Computed values

Formula & Space group & Method & Remark & Bulk modulus [GPa] \\
\hline
Au$_{4}$In$_{2}$SnBi$_{3}$Sb$_{2}$ & No. 121 & PBEsol & - & 78 \\
Na$_{3}$TaS$_{4}$ & No. 215 & PET-MAD-S 1.6 (machine-learned potential) & - & 10 \\
CuNiSb & F-43m & MACE-MPA-0 (machine-learned potential) & - & 94 \\
TiMo$_{3}$CN & No. 44 & PBEsol & - & 268 \\
GaB$_{2}$P$_{2}$Sb & No. 156 & BEEF-vdW & - & 98 \\
YCd2PO6 & R-3 & PBEsol & - & 187 \\
SrCaHf$_{2}$O$_{6}$ & No. 26 & SevenNet-l3i5 (machine-learned potential) & - & 156 \\
SrCaRh$_{2}$Zn & No. 44 & PBEsol & - & 77 \\
Ta$_{2}$GaC & No. 166 & PBEsol & - & 193 \\
KRb2Sc3Te6 & Cm & PBEsol & - & 32 \\
Al$_{4}$NP$_{3}$ & No. 38 & GFN1-xTB (tight binding) & - & 72 \\
Sr$_{2}$Ru$_{4}$SiGe$_{3}$ & No. 38 & PBEsol & doubtful: it relaxed to a cell whose proportions differ from the given one's by over 8% & 91 \\
Zn$_{2}$In$_{2}$O$_{5}$ & No. 160 & PBEsol & - & 147 \\
NbSiSb & No. 129 & PET-MAD-S 1.6 (machine-learned potential) & - & 124 \\
Li4Mg2Cd2BiSb3 & Fmm2 & PET-MAD-S 1.6 (machine-learned potential) & - & 39 \\
W$_{3}$Mo$_{3}$Al$_{2}$ & No. 155 & PET-OMAD-S (machine-learned potential) & - & 237 \\
Ca$_{6}$Se$_{3}$Te$_{2}$S & No. 12 & MACE-MPA-0 (machine-learned potential) & - & 43 \\
CaPbCl4 & P4/mmm & LDA & - & 50 \\
In$_{2}$SeBrCl$_{3}$ & No. 42 & PBEsol & - & 16 \\
Nb$_{2}$CdCl$_{6}$ & No. 12 & r2SCAN+D3(BJ) & - & 33 \\
Ba$_{3}$FeBi$_{2}$O$_{9}$ & No. 164 & PBEsol & - & 127 \\
Bi$_{4}$Te$_{4}$I$_{3}$Cl & No. 8 & rVV10 & - & 22 \\
Rh2NiGe & P4/mmm & PBEsol & - & 240 \\
KLi$_{2}$BN$_{2}$ & No. 139 & PET-OMAD-S+D3(BJ) (machine-learned potential) & - & 69 \\